Computed values

HISS+SOC run on La5FeAg2 (space group Pbam), (010) surface, 18.3 Å film finished: work function = 3.05 eV
DFT (PBEsol) run on Ba2Mn3As2O2 (space group I4/mmm) (remark: not the ground state) finished: volume = 17.3 Å³/atom
DFT (r2SCAN) run on Sn2Rh3Y (space group P6mm), neutral point defect V_Sn, 36-atom host supercell finished: density of states within about 0.4 eV of the Fermi level = 0.429 states/eV per atom
DFT (r2SCAN) run on Sc2InAl3N6 (space group P-3m1), neutral In-on-Sc antisite, 48-atom cell, from the pure elements finished: formation energy = 4.91 eV
DFT (r2SCAN) run on CuSc5S8 (space group F-43m), neutral point defect Cu_S (next to 1 Cu and 3 Sc), pure-element reservoirs, 28-atom supercell finished: formation energy = 4.75 eV
r2SCAN+rVV10 run on La4Te3S (space group R-3m), (11-20) surface, 8.7 Å film finished: density of states within about 0.2 eV of the Fermi level = 0.711 states/eV per atom
hybrid DFT (HSE06) run on BaSF (space group C2/m), point defect La_Ba, sublattice concentration 1/8 finished: substitution energy = -0.29 eV
PET-OMat-S (machine-learned potential) run on Au3Sn (space group Cmcm) (remark: doubtful: it relaxed to a cell whose proportions differ from the given one's by over 8%) finished: formation energy = -0.07 eV/atom
hybrid DFT (HSE06) run on ZnLiKTe2 (space group C2/m) finished: calculated band gap = 2.38 eV
r2SCAN+rVV10 run on InAlS3 (space group Cmc21), sheet, 1 layer finished: formation energy = -1.05 eV/atom
GAM run on V2Pb2SrO8 (space group R-3m) finished: volume = 15.4 Å³/atom
DFT (LDA) run on HgS (space group P42/mnm), (001) surface, thickness t = 12.5 Å finished: ionization energy = 5.75 eV; vs measured: HgS (phase not stated): ionisation energy 5.9 eV (photoelectric threshold)
DFT (r2SCAN) run on NbS2 (space group P42/mnm) finished: volume = 20.4 Å³/atom
WC run on TaW3 (space group Immm), (010) surface, 4.5 Å film (remark: doubtful: it includes the strain energy of another functional's geometry) finished: surface energy = 3.28 J/m2
SevenNet-0 (machine-learned potential) run on Cs3AuO (space group P63/mmc), neutral O interstitial, 30-atom cell, from the pure elements finished: formation energy = -0.79 eV
HISS run on CaCsBr3 (space group Cmcm), (110) surface, thickness t = 12.4 Å finished: electron affinity = 1.75 eV